Simulation summary

SOGGA run on TiSe3 [P21/m], P substituting for Se (site 3 of 3), 1 in 24 (remark: doubtful: it includes the strain energy of another functional's geometry) finished: substitutional energy = 1.4 eV
N12 run on Y₂CoAl₄Ge₂ (001) [I4/mmm], 9.7 Å thick film finished: density of states within about 0.2 eV of the Fermi energy = 0.595 states/eV per atom
DFT-PBEsol run on Mn₃Rh₂Pt (101̄0) [P3̄m1], 11.1 Å thick film finished: net magnetic moment μ = 2.1 Bohr magnetons per atom
r2SCAN+D3(BJ) run on ordered GaP₀.₅Sb₀.₅ [I4̄2d] finished: heat of formation = -0.3 eV/atom
hybrid DFT (HSE06) run on Mg₇Sc [Fm3̄m], yttrium substitutional on scandium (Y(Sc)), 1 out of 8 finished: density of states within about 0.4 eV of the Fermi energy = 0.609 states/eV per atom
DFT-PBEsol run on Fe₂TlSnO₆ [R3], arsenic substitutional on tin (As(Sn)), 1 out of 4 finished: density of states within about 0.4 eV of the Fermi energy = 0.473 states/eV per atom, spin polarization P close to the Fermi level = -15.46 %, total spin moment per cell = 2.038 μB, maximum atom-resolved spin moment = 3.550 μB
DFT (r2SCAN) run on Ti₃PN [Cmcm] finished: heat of formation = -1.6 eV/atom
hybrid DFT (HSE06) run on hexagonal Pt₂Si (remark: doubtful) finished: density of states within about 0.4 eV of the Fermi energy = 0.171 states/eV per atom
DFT-PBEsol run on Ba2GeNAs [P21/m] finished: heat of formation = -0.8 eV/atom
DFT-PBEsol run on Ge5Sb3 [Pm-3m] finished: volume = 23 Å³/atom
HSE06+D3 run on BiSb3Se4Te2 [Cm], sheet, 3 layers (remark: doubtful: the cell may not be fully relaxed) finished: vertical height h between the lowest and highest atoms = 27.20 Å, mean layer spacing = 9.991 Å
WC run on Fe2Co2PtNi [P-3m1], (10-10) surface, 3.5 Å film (remark: doubtful: it includes the strain energy of another functional's geometry) finished: γ_surf = 2.4 J/m^2
DFT-PBEsol run on Ag2PbBr4 [C2/m], (110) surface, 8.5 Å film finished: E_vac − E_CBM = 3.5 eV
SCAN run on MgAg₂SiTe₄ [I4̄2m] (remark: doubtful: it includes the strain energy of another functional's geometry) finished: heat of formation = -0.3 eV/atom
PET-OMat-S (machine-learned potential) run on AlInGaTe3 [C2/m] finished: heat of formation = -0.3 eV/atom
hybrid DFT (HSE06) run on ordered Sr₀.₇₅Ca₀.₂₅S [P4/mmm], nitrogen substitutional on sulfur (N(S)) (next to 6 Sr), 1 out of 16 (remark: doubtful) finished: theoretical max. energy gap near EF = 2.026 eV
rVV10 run on TaNb₂WSe₈ [Pmm2], neutral niobium-site vacancy (V(Nb)) (site 1 of 2), 48-atom supercell (remark: doubtful: this method may have relaxed the cell to another structure than the given one) finished: density of states within about 0.4 eV of the Fermi energy = 0.581 states/eV per atom
DFT-PBEsol run on Fe2AlSi [P4/mmm], (110) surface, 11.8 Å film finished: workfunction = 4.9 eV
MACE-MPA-0+D3(BJ) (machine-learned potential) run on Cs2SbSnH [P-1], neutral Cu interstitial, 30-atom cell, from the pure elements finished: energy of formation = 1.3 eV
hybrid DFT (HSE06) run on SrLa₃Ti₄O₁₂ [Pmm2], nitrogen substitutional on oxygen (N(O)) (site 2 of 6), 1 out of 24 finished: substitutional energy = 2.1 eV
SG4 run on NbMo₅ [C2/m], neutral molybdenum-site vacancy (V(Mo)) (site 3 of 3), 36-atom supercell finished: density of states within about 0.4 eV of the Fermi energy = 0.680 states/eV per atom
r2SCAN+D3(BJ)-ATM run on VNb₄O₁₂ [P1], titanium substitutional on niobium (Ti(Nb)) (site 2 of 4), 1 out of 8 finished: total spin moment per cell = 1 μB, maximum atom-resolved spin moment = 0.784 μB
DFT (r2SCAN) run on Ca2YZn3, (110) film, about 8 Å thick, with Mg for the outermost Ca finished: density of states within about 0.2 eV of the Fermi energy = 0.599 states/eV per atom
hybrid DFT (HSE06) run on Ca2Pb [Pnma], neutral Cu interstitial, 24-atom cell, Pb-rich (remark: doubtful: it includes the strain energy of another functional's geometry) finished: energy of formation = 1.4 eV
MACE-MPA-0 (machine-learned potential) run on LaTeO4F [C2/m], neutral Te vacancy, 28-atom cell, from the pure elements finished: energy of formation = 5.7 eV
rev-vdW-DF2 run on LaPtAlSi₂ (100) [I4mm], 13.0 Å thick film finished: density of states within about 0.2 eV of the Fermi energy = 0.317 states/eV per atom
r2SCAN+D3(BJ)-ATM run on YAlCO [P6₃mc], neutral carbon-site vacancy (V(C)), pure-element reservoirs, 32-atom supercell finished: energy of formation = 3.0 eV
DFT-PBEsol run on NbCo₂ [Fd3̄m], manganese substitutional on niobium (Mn(Nb)), 1 out of 8 finished: density of states within about 0.4 eV of the Fermi energy = 1.464 states/eV per atom, spin polarization P close to the Fermi level = -10.80 %, total spin moment per cell = 8.763 μB, maximum atom-resolved spin moment = 3.096 μB
PBEsol+D3 run on ordered In₀.₆Ga₀.₄P₀.₈Sb₀.₂ (112̄0) [R3m], 8.2 Å thick film finished: VBM depth below vacuum = 5.0 eV
DFT (r2SCAN) run on ordered In₀.₅Al₀.₅P₀.₂₅Sb₀.₇₅ [Pm] finished: theoretical E_LUMO − E_HOMO = 0.032 eV
DFT (r2SCAN) run on Hf₄Zr₃C₂N₅ [P1], neutral antisite hafnium on the zirconium sublattice (Hf(Zr)) (site 2 of 3), pure-element reservoirs, 42-atom supercell finished: energy of formation = 0.0 eV
MGGAC run on Nb₂VAu (110) [P4/mmm], 6.8 Å thick film finished: density of states within about 0.2 eV of the Fermi energy = 0.824 states/eV per atom